DFT results

Crystal  Case  Functional  Remark  Result
rutile TiO2 with 1 La for Ti and 1 P for Ti in 16 formula units  lowest arrangement found, stress-free, space group P1  r2SCAN+rVV10  not checked against measurements; the rutile cell is partly reconstructed; the rutile cell can't hold a distortion that may lower it  average Ti bond length 1.933 Å; shortest bond distance involving titanium 1.733 Å; Ti effective coordination number 5.3; max. Ti displacement from ideal site 0.26 Å; average P bond length 1.542 Å; shortest bond distance involving phosphorus 1.535 Å
(001) TiO2/ZrO2 SL (anatase)  2 and 1 cation planes in turn, stress-free, space group C2/c  r2SCAN+rVV10  not checked against measurements  average Ti bond length 1.951 Å; shortest bond distance involving titanium 1.846 Å; Ti effective coordination number 5.7; max. Ti displacement from ideal site 0.17 Å; average Zr bond length 2.060 Å; shortest bond distance involving zirconium 2.021 Å
perovskite CaTiO3 with 6 Ca replaced by Ba and 6 Ti by Hf in a supercell of 8 formula units  one quasi-random cell, stress-free, space group P1  r2SCAN+rVV10  not checked against measurements  average Ti bond length 1.943 Å; shortest bond distance involving titanium 1.808 Å; Ti effective coordination number 5; max. O displacement from ideal site 0.44 Å
(100) TiO2/HfO2 SL (anatase)  3 and 1 cation planes in turn, stress-free, space group P21/m  r2SCAN+rVV10  not checked against measurements  average Ti bond length 1.956 Å; shortest bond distance involving titanium 1.886 Å; Ti effective coordination number 5.9; max. Ti displacement from ideal site 0.10 Å; average Hf bond length 2.040 Å; shortest bond distance involving hafnium 1.998 Å
anatase polymorph of TiO2 with 1 Y and 1 P incorporated substitutionally at Ti sites for every 16 formula units  lowest arrangement found, stress-free, space group Pm  r2SCAN+rVV10  not checked against measurements  average Ti bond length 1.936 Å; Ti effective coordination number 5.6; average Y bond length 2.196 Å; Y effective coordination number 5.3; average P bond length 1.556 Å; P effective coordination number 4